Simulation summary

Within DFT (r2SCAN), a neutral Tl vacancy in TlLaW2O8 (I-4, #82) is found to have a change in net magnetic moment per vacancy of 0.00 μB.